Simulation summary

We ran r2SCAN ΔSCF on r2SCAN+rVV10 geometries on an Al atom (in C4H10Al; bonded to 2 C, and to O of the surface) of reacted AlEt3 (split into C4H10Al (on O) and C2H5 (on Si)) on amorphous SiO2 with 4.1 Si-CH3 per nm² (coverage 0.69 per nm²) (remark: not checked against measurements; one small patch, and a learned potential made the glass; other products may be lower) and found that its Al 2p3/2 BE shift vs. Al bonded to 3 C in AlEt3(g) is 0.22 eV, its initial-state part of the Al 2p3/2 shift (relative to Al bonded to 3 C in gaseous AlEt3) is 0.74 eV and its final-state (screening) part of the Al 2p3/2 shift (relative to Al bonded to 3 C in gaseous AlEt3) is -0.52 eV.
When the reaction Si2H6(g) + H* → SiH3* + SiH4(g) (exchange with a surface group; the molecule's Si atom bonds to the surface group's H atom, and the rest of the molecule stays on the surface) at a surface P atom on InP (001) 2x2 with H surface termination (one H on each dimer, 1.39 nm² cell) is calculated with rev-vdW-DF2//r2SCAN+rVV10 (remark: not checked against measurements), the activation energy Ea measured from the adsorbed state is 1.73 eV, the transition-state energy relative to the separated reactants is 1.25 eV, the activation barrier for the reverse reaction, starting from the adsorbed products is 1.42 eV and the overall barrier Eb (biggest climb from any state to a downstream state, up to and including desorption) is 1.73 eV.
We ran PBEsol ΔSCF on r2SCAN+rVV10 geometries on a surface Ru atom (bonded to H, 6 Al and 4 Ru, and to C of the adsorbate; 0.1 Å above the adsorbate-free surface's top heavy atom) beside intact adsorbed HCHO on bare RuAl(110) (coverage 1.00 per nm²) (remark: its lab check passed, but had no case like this) and found that its Ru 3d5/2 chemical shift referenced to the substrate's own Ru 3d5/2 line is 0.20 eV.
When an isolated pair of neutral Sb and Ba atoms (lowest electronic state found, relative to the separate atoms) is calculated with scalar-relativistic ωB97M-V (remark: not checked against measurements), the V(r = 1.4 Å) is 74.52 eV, the V(r = 1.5 Å) is 52.61 eV, the V(r = 1.6 Å) is 36.84 eV, the V(r = 1.8 Å) is 17.69 eV, the V(r = 2 Å) is 8.074 eV and the V(r = 2.2 Å) is 2.991 eV.
When cleavage of fluorine from surface-bound SiHF3, with SiHF2 and F both staying adsorbed, on tetragonal MoSi2(112) terminated by silicon is calculated with rev-vdW-DF2 (remark: not checked against measurements), the surface reaction energy ΔE, each adsorbate in its own cell is -0.80 eV.
We ran RPBE on the symmetric Σ17 (410) [001] tilt boundary in body-centered cubic molybdenum (remark: the same calculation in r2SCAN missed its lab check) and found that its grain boundary energy is 1.904 J m-2.
We ran optB88-vdW//rev-vdW-DF2 on the reaction Ir(cod)Cp(g) + 26 HCOOH(g) → Ir(s) + 39 CO(g) + 43/2 H2(g) + 13 H2O(g) (cod: 1,5-cyclooctadiene) (remark: this method missed its lab check, putting depositions too far uphill) and found that its electronic energy change of the reaction, ΔE is 38.76 eV, its free energy change of the reaction at 200 °C, 1 bar of each gas is 0.44 eV, its free energy change of the reaction at 300 °C, 1 bar of each gas is -6.18 eV and its free energy change of the reaction at 400 °C, 1 bar of each gas is -12.81 eV.
When gaseous CF3CHFCF3 (name: 1,1,1,2,3,3,3-heptafluoropropane) is calculated with B2GP-PLYP-D3(BJ)//ωB97X-D3(BJ) (remark: not checked against measurements), the adiabatic electron affinity with substantial bond lengthening in the anion is 0.16 eV and the E(neutral) − E(anion) at the optimised anion geometry (strongly stretched) is 3.18 eV.
When the reaction AlCl3(NH3)* + NH3(g) → AlCl3(NH3)2* at a top Al atom (originally bonded to 3 O) on bare amorphous Al2O3 (1.11 nm² cell) is calculated with ωB97M-V//r2SCAN+rVV10 (remark: not checked against measurements; a state may be metastable; one patch of a glass that a learned potential made), the energy change on ligand uptake is -0.94 eV.
We ran HSE06 on r2SCAN+rVV10 geometries on perovskite SrTiO3 with 2 Ti replaced by Hf in a supercell of 8 formula units (one SQS supercell, lattice and ions fully relaxed) (remark: not checked against measurements) and found that its E_form from 0.75 perovskite-type SrTiO3 and 0.25 perovskite-type SrHfO3 is 56.6 meV per formula unit.
We ran transition-state theory on ωB97M-V//r2SCAN+rVV10 on the reaction [C4H10O3P]H* + Ru(EtCp)2 → [C4H10O3P]Ru(EtCp)* + EtCpH (Ru(EtCp)2 = bis(ethylcyclopentadienyl)ruthenium) at a full inhibitor layer of butylphosphonic acid (bound by BuPO3H2 + OH* → PC4H10O3* + H2O; 3.3 per nm²) on a-HfO2 slab with 6.7 surface OH per nm² (supercell area 1.19 nm², p_gas = 10 Pa) (remark: not checked against measurements; from a constrained structure, not a true saddle; one patch of a glass that a learned potential made; with estimated vibrations) and found that its Ea(from adsorbed state, 250 °C) in the Arrhenius rate law is 2.95 eV, its log10[k(250 °C)/s⁻¹] for the adsorbed precursor state reacting is -16.0, its base-10 logarithm of the reverse rate coefficient in s⁻¹ at 250 °C is 2.1 and its log10 of the reactive sticking probability at 250 °C is -26.3.
We ran hybrid DFT (HSE06) on Zn at the Si position in sinoite (Si2N2O) (lowest-energy structure taken separately for each charge) (remark: the supercell may bias an open shell's anisotropy; not checked against measurements) and found that its ε(0/-1) − E_VBM at ΔV/V = -1.5% (hydrostatic) is 1.240 eV, its ε(0/-1) − E_VBM at ΔV/V = +1.5% (hydrostatic) is 1.175 eV, its thermodynamic transition level ε(0/-1) relative to the valence band maximum under -2% biaxial strain in the (001) plane is 1.314 eV, its thermodynamic transition level ε(0/-1) relative to the valence band maximum under +2% biaxial strain in the (001) plane is 1.147 eV, its ε(0/-1) − E_VBM under [100] uniaxial stress at -1% strain is 1.228 eV and its ε(0/-1) − E_VBM under [100] uniaxial stress at +1% strain is 1.180 eV.
When the band of the antisymmetric Hf-N stretch of N bonded to two C and Hf (mixed with the rock of CH3 bonded to N; 2 modes per cell) at the reacting site after the step Si-H* + Hf(NMe2)4 → Si-Hf(NMe2)3* + HNMe2 on (2×1)-reconstructed Si0.5Ge0.5(100) surface with each dimer atom capped by a single H (in-plane cell area of 1.2 nm²) is calculated with DFT (PBEsol) (remark: not checked against measurements; one random arrangement of the alloy; the product may have lower forms; rough, from few k-points), the total in-plane IR intensity per cell (both components added) is 80 km/mol.
We ran a collision-limit estimate on ωB97M-V//PBE0-D3(BJ) on the gas-phase reaction HfCl2(OiPr)2 → HfCl2(OiPr) + OiPr (remark: not checked against measurements) and found that its upper bound on log10(k∞/s⁻¹) at 200 °C is -36.8, its upper bound on log10(k∞/s⁻¹) at 300 °C is -26.9 and its upper bound on log10(k∞/s⁻¹) at 400 °C is -19.9.
When an In atom (neighbours O at 2.12, 2.18, 2.21, 2.25, 2.33 and 2.48 Å; nearest metal Zn at 3.14 Å; 4.6 Å from the defect) at an O vacancy (charge +1; the missing O was bonded to 3 In and 1 Zn; nearest metals In at 2.1 Å, In at 2.3 Å, In at 2.4 Å, Zn at 2.4 Å and Zn at 3.0 Å) in amorphous InGaZnO4 is calculated with LAK on r2SCAN geometries (remark: a learned potential made the glass; it may ionize in a larger cell; this form is never the stable one in HSE06), the s contribution to the local spin moment in the PAW sphere is 0.008 electrons, the l = 1 projected spin population in the atom's PAW augmentation sphere is 0.004 electrons and the d-projected spin population within the atomic PAW sphere is 0.001 electrons.
When a Pca2_1 Hf0.5Zr0.5O2 (011) slab in vacuum (8 cation layers) (polar axis c, Hf and Zr in alternate planes, with 1 × (O²⁻ added on the positive face and O²⁻ taken off on the negative face) per 37 Å² cell) is calculated with r2SCAN+rVV10 (remark: the same calculation in HSE06 missed its lab check; it may have no barrier to the lower form; only metastable; the k-mesh can miss a band edge), the ionization energy from the bulk VBM at the positive polar surface is 7.23 eV and the IE from the bulk valence band edge (P⁻ face) is 5.77 eV.
When splitting of Al(CH3)2ClF* into Al(CH3)ClF* + CH3* on the mixed aluminum/rhodium-terminated RhAl(110) surface is calculated with rev-vdW-DF2 (remark: this method puts whole depositions too far uphill), the surface reaction energy ΔE, each adsorbate in its own cell is -0.46 eV.
When the reaction cyclo[C(CH2CH3)(SiH2)CHCHCHCH]* → (EtCp)* + SiH2* on Ni-terminated δ-Ni2Si(100) (axes b < a < c) is calculated with harmonic transition-state theory on rev-vdW-DF2 (remark: this method missed its lab check on barriers), the log10(k1/s⁻¹), forward step, T = 200 °C is 3.8, the log10(k1/s⁻¹), forward step, T = 300 °C is 5.6, the log10(k1/s⁻¹), forward step, T = 400 °C is 6.9 and the log10 kb (s⁻¹ per site, unit coverages) at 300 °C is 3.7.
We ran scalar-relativistic r2SCAN on a two-atom system of uncharged S and Ga in free space (lowest-energy state found, classical scattering from the repulsive branch, as a function of c.m. collision energy) (remark: not checked against measurements) and found that its momentum-transfer cross section at 100 eV is 3.20 Å², its momentum-transfer cross section at 300 eV is 1.88 Å², its momentum-transfer cross section at 1000 eV is 0.981 Å² and its momentum-transfer cross section at 3000 eV is 0.464 Å².
We ran r2SCAN with a full core hole on an O atom (neighbours Ga at 1.88 Å (which has 5 O), In at 2.07 Å (6 O), In at 2.20 Å (6 O)) in amorphous In-Ga-Zn-O (In:Ga:Zn = 2:1:1) (quenched sample no. 1, free of defects, convolved with a 1 eV broadening function, energies calibrated on the observed peak of ZnO) (remark: such values missed their lab check; a learned potential made the glass) and found that its leading-edge position of the O K-edge XAS at σ_abs = 0.25 Mb is 531.41 eV, its center of mass of the O K-edge XAS spectrum between 528 and 548 eV is 538.51 eV, its energy of the 1st of 4 peaks in the oxygen K-edge X-ray absorption spectrum is 533.6 eV, its position of the 2nd of 4 oxygen K-edge absorption peaks is 536.2 eV, its O K-edge photoabsorption peak location (no. 3 of 4) is 541.2 eV and its oxygen K-edge absorption peak energy (4th of 4 peaks) is 542.9 eV.
We ran r2SCAN on rescaled RPBE geometries on F migration by the interstitial mechanism in Ni in Fm-3m (ferromagnetic) (remark: not checked against measurements; this functional tends to overestimate metals' moments) and found that its Em (3D diffusion, without ZPE) is 0.73 eV and its energy barrier to diffusion in 3D with zero-point vibrational energy from RPBE is 0.70 eV.
We ran a collision-limit estimate on ωB97M-V//PBE0-D3(BJ) on the gas-phase reaction ZnMe2(PMe3) → ZnMe2 + PMe3 (remark: not checked against measurements; at the collision or kT/h limit) and found that its upper bound on log10(k∞/s⁻¹) at 200 °C is 13.0.
We ran PW6B95-D3(BJ)//ωB97X-D3(BJ) on the gas-phase reaction Mo(N(CH3)2)4 + SiH3OH → Mo(N(CH3)2)3(OSiH3) + HN(CH3)2 (second reactant: a molecular model of a lone silanol, in its smallest model; surface modeled: silica) (remark: not checked against measurements) and found that its reaction enthalpy ΔHr (298 K) is -31.0 kJ mol⁻¹.
We ran rev-vdW-DF2 on solid W(C12H18)(CO)3 (C12H18 has SMILES Cc1c(C)c(C)c(C)c(C)c1C) (molecular crystal, space group Pbca, 8 formula units per primitive cell, hypothetical packing copied from the Cr analogue) and found that its average W–C bond length is 2.247 Å, its closest approach of oxygen and hydrogen atoms in different molecules is 2.36 Å, its closest approach of carbon and hydrogen atoms in different molecules is 2.77 Å and its closest approach of oxygen and carbon atoms in different molecules is 3.15 Å.